Computed values

r²SCAN+U run on K2NiF4-type Sr₂MnO₄ finished: formation enthalpy = -2.7 eV per atom
HSEsol run on chromium niobate (CrNbO₄) in P-1 finished: formation enthalpy = -2.7 eV per atom
r²SCAN+U+rVV10 run on SrNiO3 in C2/c finished: formation enthalpy = -1.8 eV per atom
r²SCAN+rVV10 run on HgHf₃Te₆ in R3m finished: formation enthalpy = -0.9 eV per atom
r²SCAN run on ZnAu₂GeS₄ in P-4 finished: formation enthalpy = -0.4 eV per atom
r²SCAN run on cubic perovskite BaNbO₃ in Pm-3m finished: formation enthalpy = -3.1 eV per atom
r²SCAN run on Mo₃Al₂Ge₄ in C222 finished: formation enthalpy = -0.2 eV per atom
r²SCAN run on 3R-lithium titanium disulfide in R-3m finished: formation enthalpy = -1.6 eV per atom
r²SCAN+rVV10 run on NiGa2S4 in P-3m1 finished: formation enthalpy = -0.7 eV per atom
r²SCAN run on Ti3SbB3O13 in R3 finished: formation enthalpy = -2.6 eV per atom
r²SCAN run on HfTi₂Cu in P4/mmm finished: formation enthalpy = 0.1 eV per atom
optB86b-vdW run on Ge₃SiS₈ in P2₁/m finished: formation enthalpy = -0.4 eV per atom